Compound & Symmetry & System & Functional & Remark & Result & experiment \\
\hline
rutile ruthenium(IV) oxide & - & (100) surface plane, t_film = 6.7 Å & SevenNet-0 (machine-learned potential) & - & E_surf 1.4 J m⁻² & - \\
rhombohedral bismuth & R3̄m & - & r2SCAN+D3(BJ)-ATM & doubtful & DOS near EF (about ±0.2 eV) 0.056 states/eV per atom & - \\
Sc₄InN₅ & C2/m & (100) surface plane, t_film = 13.8 Å & HSEsol & - & theoretical minimum vertical band gap 1.040 eV & - \\
MoReS4 & Pmma & sheet, 1 layer & PBE+D3(BJ) & - & formation enthalpy -0.6 eV/atom & - \\
PbZnO₂ & P2₁/m & - & DFT (r2SCAN) & - & unit-cell edge length a 5.204 angstrom; unit cell dimension b 3.680 angstrom; c-axis lattice parameter 7.134 angstrom; mass per unit volume 7.548 g/cm3; mean nearest-neighbour distance 2.032 angstrom; conventional unit-cell parameter β 101.2 degrees & - \\
CuZnS₄ & P2₁/c & - & DFT (r2SCAN) & - & formation enthalpy -0.4 eV/atom & - \\
NbMoS4 & C2/m & sheet, 1 layer & PBE+D3(BJ) & - & DOS near EF (about ±0.2 eV) 0.522 states/eV per atom & - \\
Sn₃S₂Se₄ & C2/m & - & PBE+D3(BJ) & doubtful & CBM effective mass 0.30 m_0 & - \\
rutile titania & - & - & hybrid DFT (HSE06) & - & theoretical largest gap near EF 3.337 eV; theoretical occupied-unoccupied gap 3.337 eV & band gap 3.0 eV (rutile, bulk) \\
TiSSe & - & iron replacing titanium in a sheet, 14.3% Fe doping & DFT-LDA & doubtful & electron affinity (EA) 6.1 eV & - \\
Ba3Ta2O8 & R-3m & - & HSE06@PBE & - & theoretical energy band gap 6.1 eV & - \\
zinc-blende cadmium sulphide & - & (110) surface plane, t_film = 12.6 Å & DFT (PBE) & - & electron affinity (EA) 4.5 eV & CdS (P63mc): electron affinity 4.5 eV (approximate value) \\